Computed values

C<sub>4</sub>H<sub>6</sub>FKN<sub>2</sub>O<sub>6</sub>S (space group P-1, no. 2)
functional: r2SCAN+rVV10
3p-projected electron count per K site in the occupied bands: 6.0
barycentre of the filled part of the K 3p band referenced to the valence band edge E<sub>v</sub>: -10.67 eV
2p-projected electron count per C site in the occupied bands: 2.2
barycentre of the filled part of the C 2p band referenced to the valence band edge E<sub>v</sub>: -5.87 eV
2p-projected electron count per O site in the occupied bands: 4.8
barycentre of the filled part of the O 2p band referenced to the valence band edge E<sub>v</sub>: -2.69 eV

La<sub>2</sub>MgAl<sub>3</sub> (space group P6<sub>3</sub>/mmc, no. 194)
functional: r²SCAN
interband part of Im ε(ω) at a photon energy of 0.5 eV: 63
interband part of Im ε(ω) at a photon energy of 0.75 eV: 54
interband part of Im ε(ω) at a photon energy of 1 eV: 43
interband part of Im ε(ω) at a photon energy of 1.25 eV: 38
interband part of Im ε(ω) at a photon energy of 1.5 eV: 31
interband part of Im ε(ω) at a photon energy of 2 eV: 30

Pt (space group R-3m, no. 166)
functional: r²SCAN
partial DOS of Pt 5d states at E<sub>F</sub> per eV and Pt atom: 1.60

Zr3Pd3In2Al (space group Amm2)
functional: r²SCAN
perceptual lightness L*: 80
color coordinate a*: -1
CIELAB b* (+ yellow, − blue): 5
C*<sub>ab</sub>: 6